DFT results

crystal	symmetry	method	m$_h$* along a [m0]	hole effective mass along [010] [m0]	hole effective mass along c [m0]
CaZr$_4$N$_6$	Cmcm	r2SCAN meta-GGA	0.70	1.8	2.5